Simulation summary

formula	space group	measured	method	result
Nb2CuC	#194	-	GGA-PBEsol	second-order elastic constant C33 265.8 GPa; second-order elastic constant C44 30.74 GPa; Hill-averaged Poisson ratio 0.375; v_L (polycrystal) 5.744 km s⁻¹; shear sound speed (polycrystalline) 2.568 km s⁻¹; Debye temperature (elastic) 360.6 K
Hf2Ni2AlAs	#122	-	r²SCAN	second-order elastic constant C33 253.7 GPa; second-order elastic constant C44 84.60 GPa; Hill-averaged Poisson ratio 0.255; v_L (polycrystal) 5.211 km s⁻¹; shear sound speed (polycrystalline) 2.987 km s⁻¹; Debye temperature (elastic) 386.6 K
SnNi2Se3	#164	-	GGA-PBEsol	second-order elastic constant C33 83.66 GPa; second-order elastic constant C44 31.49 GPa; Hill-averaged Poisson ratio 0.317; v_L (polycrystal) 3.869 km s⁻¹; shear sound speed (polycrystalline) 2.005 km s⁻¹; Debye temperature (elastic) 253.5 K
CoAl3	#136	-	GGA-PBEsol	second-order elastic constant C33 157.0 GPa; second-order elastic constant C44 97.62 GPa; Hill-averaged Poisson ratio 0.226; v_L (polycrystal) 7.593 km s⁻¹; shear sound speed (polycrystalline) 4.516 km s⁻¹; Debye temperature (elastic) 604.4 K
Y3Pd2Ga3Ge	#189	-	GGA-PBEsol	second-order elastic constant C33 138.3 GPa; second-order elastic constant C44 50.27 GPa; Hill-averaged Poisson ratio 0.283; v_L (polycrystal) 4.747 km s⁻¹; shear sound speed (polycrystalline) 2.611 km s⁻¹; Debye temperature (elastic) 321.9 K
Cd2Hg2ZnSe5	#119	-	GGA-PBEsol	second-order elastic constant C33 67.66 GPa; second-order elastic constant C44 24.01 GPa; Hill-averaged Poisson ratio 0.361
SrIr2Si2	#129	-	GGA-PBEsol	second-order elastic constant C33 197.3 GPa; second-order elastic constant C44 66.14 GPa; Hill-averaged Poisson ratio 0.327; v_L (polycrystal) 4.775 km s⁻¹; shear sound speed (polycrystalline) 2.421 km s⁻¹; Debye temperature (elastic) 312.3 K
Fr3Ag3Sb2	#166	-	r²SCAN	second-order elastic constant C33 32.80 GPa; second-order elastic constant C44 7.50 GPa; Hill-averaged Poisson ratio 0.344; v_L (polycrystal) 1.963 km s⁻¹; shear sound speed (polycrystalline) 0.957 km s⁻¹; Debye temperature (elastic) 94.01 K
Ca4Mg	P-421c	-	GGA-PBEsol	second-order elastic constant C33 26.61 GPa; second-order elastic constant C44 4.94 GPa; Hill-averaged Poisson ratio 0.335; v_L (polycrystal) 4.181 km s⁻¹; shear sound speed (polycrystalline) 2.082 km s⁻¹; Debye temperature (elastic) 206.9 K
ZrIr2Cu	P4/mmm	-	HSE	second-order elastic constant C33 337.3 GPa; second-order elastic constant C44 124.0 GPa; Hill-averaged Poisson ratio 0.301
Zr3NO	#148	-	GGA-PBEsol	second-order elastic constant C33 336.0 GPa; second-order elastic constant C44 111.6 GPa; Hill-averaged Poisson ratio 0.260; v_L (polycrystal) 7.011 km s⁻¹; shear sound speed (polycrystalline) 3.991 km s⁻¹; Debye temperature (elastic) 547.4 K
Ba2SrAg6	#191	-	GGA-PBEsol	second-order elastic constant C33 37.90 GPa; second-order elastic constant C44 20.08 GPa; Hill-averaged Poisson ratio 0.313
SrCaNi4Sn2	#187	-	GGA-PBEsol	second-order elastic constant C33 85.16 GPa; second-order elastic constant C44 17.74 GPa; Hill-averaged Poisson ratio 0.291
Sc5CuZn4	#123	-	GGA-PBEsol	second-order elastic constant C33 119.0 GPa; second-order elastic constant C44 67.86 GPa; Hill-averaged Poisson ratio 0.272; v_L (polycrystal) 5.361 km s⁻¹; shear sound speed (polycrystalline) 3.000 km s⁻¹; Debye temperature (elastic) 381.6 K
Ca5Ga	P4/mmm	-	GGA-PBEsol	second-order elastic constant C33 28.81 GPa; second-order elastic constant C44 19.16 GPa; Hill-averaged Poisson ratio 0.249; v_L (polycrystal) 4.361 km s⁻¹; shear sound speed (polycrystalline) 2.520 km s⁻¹; Debye temperature (elastic) 255.4 K
Ti3Nb3GeSi2	#189	-	GGA-PBEsol	second-order elastic constant C33 247.2 GPa; second-order elastic constant C44 106.4 GPa; Hill-averaged Poisson ratio 0.288; v_L (polycrystal) 6.750 km s⁻¹; shear sound speed (polycrystalline) 3.685 km s⁻¹; Debye temperature (elastic) 488.3 K
Mg2Rh3In	P4/mmm	-	GGA-PBEsol	second-order elastic constant C33 214.5 GPa; second-order elastic constant C44 86.23 GPa; Hill-averaged Poisson ratio 0.284; v_L (polycrystal) 5.241 km s⁻¹; shear sound speed (polycrystalline) 2.877 km s⁻¹; Debye temperature (elastic) 385.6 K
HfZn3Ga3	R-3m	-	HSE	second-order elastic constant C33 151.3 GPa; second-order elastic constant C44 37.13 GPa; Hill-averaged Poisson ratio 0.246; v_L (polycrystal) 4.409 km s⁻¹; shear sound speed (polycrystalline) 2.558 km s⁻¹; Debye temperature (elastic) 321.1 K
MgZn2WN4	#121	-	GGA-PBEsol	second-order elastic constant C33 189.7 GPa; second-order elastic constant C44 81.29 GPa; Hill-averaged Poisson ratio 0.315; v_L (polycrystal) 5.913 km s⁻¹; shear sound speed (polycrystalline) 3.075 km s⁻¹; Debye temperature (elastic) 444.1 K
Ag4GeSb3Te8	#166	-	LDA	second-order elastic constant C33 85.82 GPa; second-order elastic constant C44 37.18 GPa; Hill-averaged Poisson ratio 0.322
Au4GeO4	P42/n	-	r²SCAN	second-order elastic constant C33 105.5 GPa; second-order elastic constant C44 11.88 GPa; Hill-averaged Poisson ratio 0.436; v_L (polycrystal) 3.029 km s⁻¹
YZr4N4	#87	-	GGA-PBEsol	second-order elastic constant C33 464.0 GPa; second-order elastic constant C44 115.4 GPa; Hill-averaged Poisson ratio 0.237; v_L (polycrystal) 7.403 km s⁻¹; shear sound speed (polycrystalline) 4.349 km s⁻¹; Debye temperature (elastic) 600.1 K
Cr2NbMoN4	P3m1	-	GGA-PBEsol	second-order elastic constant C33 820.2 GPa; second-order elastic constant C44 230.8 GPa; Hill-averaged Poisson ratio 0.235; v_L (polycrystal) 9.138 km s⁻¹; shear sound speed (polycrystalline) 5.376 km s⁻¹; Debye temperature (elastic) 851.0 K
Y4ZnAl3	#123	-	GGA-PBEsol	second-order elastic constant C33 78.75 GPa; second-order elastic constant C44 67.17 GPa; Hill-averaged Poisson ratio 0.282
Ba5CaMg4	#123	-	GGA-PBEsol	second-order elastic constant C33 21.92 GPa; second-order elastic constant C44 17.24 GPa; Hill-averaged Poisson ratio 0.224; v_L (polycrystal) 3.059 km s⁻¹; shear sound speed (polycrystalline) 1.824 km s⁻¹; Debye temperature (elastic) 173.8 K
K2LiScCl6	#87	-	GGA-PBEsol	second-order elastic constant C33 41.07 GPa; second-order elastic constant C44 12.02 GPa; Hill-averaged Poisson ratio 0.299; v_L (polycrystal) 4.188 km s⁻¹; shear sound speed (polycrystalline) 2.243 km s⁻¹; Debye temperature (elastic) 258.2 K
TiTa2Ru4Al	#123	-	GGA-PBEsol	second-order elastic constant C33 420.8 GPa; second-order elastic constant C44 106.0 GPa; Hill-averaged Poisson ratio 0.309; v_L (polycrystal) 5.719 km s⁻¹; shear sound speed (polycrystalline) 3.007 km s⁻¹; Debye temperature (elastic) 409.9 K
ScZr3Ru4	#166	-	GGA-PBEsol	second-order elastic constant C33 285.6 GPa; second-order elastic constant C44 105.1 GPa; Hill-averaged Poisson ratio 0.299; v_L (polycrystal) 5.839 km s⁻¹; shear sound speed (polycrystalline) 3.124 km s⁻¹; Debye temperature (elastic) 406.9 K
MgLa12In3	#123	-	GGA-PBEsol	second-order elastic constant C33 61.38 GPa; second-order elastic constant C44 26.30 GPa; Hill-averaged Poisson ratio 0.277
Ca5InGa2	#140	-	GGA-PBEsol	second-order elastic constant C33 44.26 GPa; second-order elastic constant C44 24.60 GPa; Hill-averaged Poisson ratio 0.259
W4Mo5	#139	-	GGA-PBEsol	second-order elastic constant C33 513.4 GPa; second-order elastic constant C44 126.7 GPa; Hill-averaged Poisson ratio 0.298
Ti3Mo2	#166	Ti0.6Mo0.4 (alloy, bcc (β), Im-3m): Debye temperature 365 K (calorimetric, low-temperature specific heat)	GGA-PBEsol	second-order elastic constant C33 267.6 GPa; second-order elastic constant C44 59.19 GPa; Hill-averaged Poisson ratio 0.345; v_L (polycrystal) 5.804 km s⁻¹; shear sound speed (polycrystalline) 2.822 km s⁻¹; Debye temperature (elastic) 376.9 K